First-principles data

| compound | system | method | remark | transition level above valence band of Al0.25Ga0.75N (0/-1) [eV] |
|---|---|---|---|---|
| threefold-coordinated N with a dangling bond (bonded to two Si and one Ga) near Si$_{3}$N$_{4}$/Al$_{0.25}$Ga$_{0.75}$N interfaces on polar Al$_{0.25}$Ga$_{0.75}$N faces | 1.1 Å into the amorphous Si3N4 from interface 1, the metal face, (0001), of Al0.25Ga0.75N against Si3N4 | DFT (r2SCAN) | one site in one model; the same calculation in HSE06 missed its lab check | 1.33 |